Calculated properties

At the PBEsol0 level, Ba2LaTaO6 [C2/m] shows a calculated smallest direct gap of 5.915 eV.

At the LDA (VWN) level, ZrSn4S10 [P-3m1] (+1.6% biaxial (0001) strain at constant perpendicular cell length) shows a calculated smallest direct gap of 1.262 eV.

At the GFN1-xTB (tight binding) level, ZrTi3O8 [Cm] (+2.4% biaxial strain in the (100) plane) shows a calculated smallest direct gap of 2.112 eV.

According to HSE06, SrPbZr2O6 [Pmm2] (+1.6% biaxial (010) strain at constant perpendicular cell length) has a calculated smallest direct gap of 4.850 eV.

According to LDA, PbSnF2I2 [P4mm] has a calculated smallest direct gap of 1.307 eV.

At the HSE06@PBE level, In8Te3Se3S2 [Pm] (-1% biaxial strain in the (001) plane) shows a calculated smallest direct gap of 1.105 eV.

At the r²SCAN level, Mo4SSe7 [Pm] shows a calculated smallest direct gap of 1.198 eV.

According to GFN1-xTB (tight binding), SnSi5C6 [P3m1] has a calculated smallest direct gap of 2.665 eV.

At the PBE level, LuAlSe3 [C2/m] shows a calculated smallest direct gap of 1.421 eV.

According to HSE06, Cd2SSe [P-4m2] has a calculated smallest direct gap of 1.808 eV.

At the PBEsol level, PdPtBr4 [Pc] shows a calculated smallest direct gap of 1.049 eV.

At the r²SCAN level, ScInN2 [R-3m] (biaxial ε_∥ = +1.2%, (0001) plane) shows a calculated smallest direct gap of 2.897 eV.